* a-SiO2 with OH coverage of 4.1 nm⁻², Cl atom (in Cl2MoO; bonded to Mo; accepting an H bond from O; one of 2 alike) of the adsorbed product of the step O-H* + O-MoOCl3* → (O)2MoOCl2* + HCl (earlier: MoOCl4 binds at O-H and loses Cl as HCl), areal coverage of 0.69 per square nanometer: HSE06 ΔSCF on r2SCAN+rVV10 geometries (remark: its lab check passed, but had no case like this; one small patch, and a learned potential made the glass; the surface is metastable, as it has a lower form; the product may have lower forms) Cl 2p3/2 core-level binding energy (CLBE, from the surface's pre-adsorption vacuum level, aligned to one measured peak) 205.07 eV
* Re(0001) with 1.0 F per nm² on its terrace, etch step *ReF5 + *F → ReF6(g) (the Re is an adatom, and takes F from the terrace), 1.05 nm² cell: rev-vdW-DF2//r2SCAN+rVV10 (remark: not checked against measurements; a higher saddle may lie on the way; the open-shell product is less sure) maximum energy climb along the path through desorption, from any state to a later one 3.04 eV
* pristine Si(001)(2×1), band of the Si-Si stretch of SiH3 bonded to Si (one mode per cell) at the reacting site after the step Si2H6(g) → Si2H5* + H* (at neighbouring atoms of two dimers in one row (bare Si and bare Ge)), 2.4 nm² surface cell: r2SCAN+rVV10 (remark: the product may have lower forms) harm. freq. 435 cm⁻¹
* gas-phase reaction SnMe3(NMe2) → SnHMe3 + MeN=CH2: ωB97M(2)//PBE0-D3(BJ) (remark: not checked against measurements) ΔH(298 K) of reaction 92.7 kJ/mol
* Al(N(CH3)2)3F on the Al termination of Al3Ti(110): optB88-vdW//rev-vdW-DF2 (remark: the same calculation in rev-vdW-DF2 missed its lab check) formation energy (reference states: Al(s), CH4(g), NH3(g), HF(g), H2(g)) 0.22 eV
* reactant complex of the gas-phase oxidative addition Ru(PhEt) + H2O → RuH(PhEt)(OH), triplet; PhEt: ethylbenzene: r2SCAN-D4//ωB97X-D3(BJ) (ωB97X-V for some structures) (remark: not checked against measurements) ΔH(298 K) relative to separated reactants -60.8 kJ/mol
* pseudomorphic Ti on V(100), 1 monolayer: r2SCAN+rVV10 (remark: the slab's magnetism may be an artefact) Φ 3.90 eV, shortest interfacial bond length to substrate V 2.62 Å, surface-layer spin moment per atom, magnitude, from Hirshfeld analysis 0.38 Bohr magnetons, d-band centre of the outermost atomic layer, referenced to the Fermi energy 1.25 eV
* Ru (P63/mmc), free-standing 0.41 nm thick (11-20) film, 3 atomic layers: RPBE on rescaled r2SCAN geometries (remark: not checked against measurements) E − E_bulk per atom at 0 K 1.218 eV/atom, (E − E_bulk)/A at 0 K (A the nominal surface area) 2.87 J/m²
* intermediate IM2 in the attack of H3PO4 on Si(OH)3-OSiH3 (a molecular model of SiO2) leading to Si–O cleavage in water, 3 further explicit waters, etchant at 1 mol/L, associative path; at this point: adduct: ωB97M-V/SMD//B3LYP-D4 Wiberg bond index of the Si–O bond to the leaving group 0.38, intrinsic atomic orbital partial charge on the central silicon atom 1.88 e, leaving-oxygen IAO charge -0.84 e
* 2H-MoTe2 (P63/mmc) substitutionally doped with niobium to 4.1×10²⁰ cm⁻³ (3.12% of the molybdenum sites), bulk layered host at its undoped r2SCAN+rVV10 lattice constants, regularly spaced neutral dopants, without spin-orbit effects: LAK on r2SCAN+rVV10 geometries (remark: the same calculation in HSE06 missed its lab check; the sampled k-points may miss some valleys) m*h,opt of the undoped host at matched carrier density with jellium compensation 1.15 m₀, unscreened plasma energy Ep of the host crystal with the same hole density compensated by jellium instead of dopant ions 0.698 eV
* the gas-phase ion-pair formation e⁻ + AsH2(NH2) → AsH(NH2)⁺ + H⁻ + e⁻: B2GP-PLYP-D3(BJ)//ωB97X-D3(BJ) (remark: not checked against measurements) 0 K thermochemical threshold energy 9.63 eV
* free pair of neutral calcium and tantalum atoms, energies in the center-of-mass system, classical scattering by the repulsive branch of the lowest state identified: scalar-relativistic CCSD(T) (remark: not checked against measurements; less sure, as one determinant describes the pair poorly) diffusion cross section at 100 eV 4.27 Å², diffusion cross section at 300 eV 2.64 Å², diffusion cross section at 1000 eV 1.44 Å², diffusion cross section at 3000 eV 0.754 Å²